{"compound": "Ga4MgSr5", "space_group": "P4/mmm", "method": "r2SCAN meta-GGA", "real relative permittivity (n² − k²) at 633 nm": -8.1, "imaginary part of the dielectric constant at a wavelength of 633 nm": 11}
{"compound": "Ag2Sn2Sr", "space_group": "I4/mmm", "method": "r2SCAN meta-GGA", "real relative permittivity (n² − k²) at 633 nm": 4.2, "imaginary part of the dielectric constant at a wavelength of 633 nm": 10}